Simulation summary

1. Ti8CN7 in Fm-3m, neutral C vacancy, C-rich: r2SCAN defect formation energy (no ionic relaxation) 1.80 eV, total magnetic moment change ΔM 0.0 Bohr magnetons
2. BiGd₃O₇ in P1̄, #2, neutral vacant Bi site, Wyck. 1b, frac. coords. 0 0 0.5, Bi-rich environment: r2SCAN defect formation energy (no ionic relaxation) 11.29 eV, total magnetic moment change ΔM 1 Bohr magnetons
3. 54R-zinc sulfide, neutral vacant S site, Wyckoff 3a, (x, y, z) = (0, 0, 0.8), S-rich chemical potentials: r2SCAN defect formation energy (no ionic relaxation) 4.60 eV, total magnetic moment change ΔM 0.0 Bohr magnetons
4. A15 Ta₃Sb, neutral vacant Sb site, Sb-rich chemical potentials: r2SCAN (remark: ends as Ta on Sb's site beside a vacancy of Ta) defect formation energy (no ionic relaxation) 5.29 eV, total magnetic moment change ΔM 0.0 Bohr magnetons
5. Cu₂Mg in P6₃/mmc, #194, neutral vacant Mg site, Mg-rich chemical potentials: r2SCAN defect formation energy (no ionic relaxation) 1.90 eV, total magnetic moment change ΔM 0.0 Bohr magnetons
6. YFe2Ge2 in I4/mmm, neutral Ge vacancy, Ge-rich: r2SCAN defect formation energy (no ionic relaxation) 2.76 eV, total magnetic moment change ΔM 1 Bohr magnetons
7. Ir₇Co in Fm3̄m, #225, neutral vacant Co site, Co-rich chemical potentials: r2SCAN defect formation energy (no ionic relaxation) 1.58 eV, total magnetic moment change ΔM -2.4 Bohr magnetons
8. MgBaSi in P4/nmm, #129, neutral vacant Si site, Si-rich chemical potentials: r2SCAN defect formation energy (no ionic relaxation) 2.38 eV
9. wurtzite silicon carbide, neutral vacant C site, C-rich chemical potentials: r2SCAN (remark: may be in an excited spin state) defect formation energy (no ionic relaxation) 5.49 eV
10. AlSiP₃ in Pnma, #62, neutral vacant Al site, Al-rich chemical potentials: r2SCAN defect formation energy (no ionic relaxation) 3.94 eV
11. Ni3Al4 in Ia-3d, neutral Al vacancy, site 48f at 0.01 0 0.25, Al-rich: r2SCAN defect formation energy (no ionic relaxation) 2.89 eV, total magnetic moment change ΔM 0.0 Bohr magnetons
12. LiNbO2 in P63/mmc, neutral O vacancy, O-rich: r2SCAN defect formation energy (no ionic relaxation) 6.09 eV, total magnetic moment change ΔM 0.0 Bohr magnetons
13. Hg4CdTe5 in P3m1, neutral Hg vacancy, site 1b at 1/3 2/3 0.7, Hg-rich: r2SCAN+rVV10 defect formation energy (no ionic relaxation) 1.93 eV
14. CuZrSi₂ in P4/nmm, #129, neutral vacant Cu site, Cu-rich chemical potentials: r2SCAN defect formation energy (no ionic relaxation) 1.64 eV, total magnetic moment change ΔM 0.0 Bohr magnetons
15. Al₃Co₃Si₄ in Im3̄m, #229, neutral vacant Al site, Al-rich chemical potentials: r2SCAN defect formation energy (no ionic relaxation) 2.58 eV, total magnetic moment change ΔM 0.0 Bohr magnetons
16. Ba₃GeO in Pnma, #62, neutral vacant Ge site, Ge-rich chemical potentials: r2SCAN+rVV10 defect formation energy (no ionic relaxation) 3.07 eV, total magnetic moment change ΔM 0.0 Bohr magnetons
17. Zn₄AuCa₂Si₃ in P4̄m2, #115, neutral vacant Zn site, Wyckoff site 2g, x = 0, y = 0.5, z = 0.86, zinc-rich environment: r2SCAN defect formation energy (no ionic relaxation) 1.25 eV
18. Al₃GaP₄ in P4̄3m, #215, neutral vacant Ga site, Ga-rich chemical potentials: r2SCAN defect formation energy (no ionic relaxation) 5.00 eV, total magnetic moment change ΔM 3 Bohr magnetons
19. Y5Ge3 in P63/mcm, neutral Y vacancy, site 4d at 1/3 2/3 0, Y-rich: r2SCAN defect formation energy (no ionic relaxation) 2.63 eV
20. Ti₅Si₄ in Pnma, #62, neutral vacant Si site, Wyckoff position 4c at (0.04, 0.25, 0.39), Si-rich limit: r2SCAN defect formation energy (no ionic relaxation) 3.42 eV, total magnetic moment change ΔM 0.0 Bohr magnetons
21. Mg3BN3 in P4/mmm, neutral Mg vacancy, site 2h at 0.5 0.5 0.26, Mg-rich: r2SCAN defect formation energy (no ionic relaxation) 3.68 eV
22. Mn₂La₂O₃Se₂ in I4/mmm, #139, neutral vacant O site, Wyckoff 2a, (x, y, z) = (0, 0, 0), O-rich chemical potentials: r2SCAN defect formation energy (no ionic relaxation) 5.06 eV, total magnetic moment change ΔM 0.0 Bohr magnetons
23. Pd₅CaP₂ in Immm, #71, neutral vacant P site, P-rich chemical potentials: r2SCAN defect formation energy (no ionic relaxation) 2.46 eV, total magnetic moment change ΔM 0.0 Bohr magnetons
24. LaOS in Cmce, #64, neutral vacant S site, S-rich chemical potentials: r2SCAN defect formation energy (no ionic relaxation) 1.38 eV, total magnetic moment change ΔM 0.0 Bohr magnetons
25. cubic quadruple perovskite Mn₇CaO₁₂, neutral vacant Mn site, Wyckoff position 8c at (0.25, 0.25, 0.25), Mn-rich limit: r2SCAN+U defect formation energy (no ionic relaxation) 7.21 eV, total magnetic moment change ΔM -7 Bohr magnetons
26. iron phosphate in Cmcm, #63, neutral vacant P site, P-rich chemical potentials: r2SCAN+U defect formation energy (no ionic relaxation) 15.96 eV, total magnetic moment change ΔM 1 Bohr magnetons
27. NiFeP in P6̄2m, #189, neutral vacant P site, Wyckoff position 2d (1/3, 2/3, 0.5), P-rich conditions: r2SCAN defect formation energy (no ionic relaxation) 2.44 eV, total magnetic moment change ΔM 0.1 Bohr magnetons
28. Y4CS in P2/m, neutral C vacancy, C-rich: r2SCAN defect formation energy (no ionic relaxation) 2.24 eV, total magnetic moment change ΔM 0.6 Bohr magnetons
29. rutile molybdenum dioxide, neutral vacant Mo site, Mo-rich chemical potentials: r2SCAN+U defect formation energy (no ionic relaxation) 8.47 eV, total magnetic moment change ΔM -6 Bohr magnetons
30. In₂CuAgS₄ in I4̄, #82, neutral vacant S site, S-rich chemical potentials: r2SCAN defect formation energy (no ionic relaxation) 3.25 eV, total magnetic moment change ΔM 0.0 Bohr magnetons
31. Cd₄Te₃Se in P4̄3m, #215, neutral vacant Se site, Se-rich chemical potentials: r2SCAN+rVV10 defect formation energy (no ionic relaxation) 3.90 eV, total magnetic moment change ΔM 0.0 Bohr magnetons
32. Ag₂CuN₄O₁₂ in P1̄, #2, neutral vacant O site, Wyckoff 2i, x = 0.14, y = 0.21, z = 0.92, oxygen-rich growth: r2SCAN defect formation energy (no ionic relaxation) 2.07 eV, total magnetic moment change ΔM 0.0 Bohr magnetons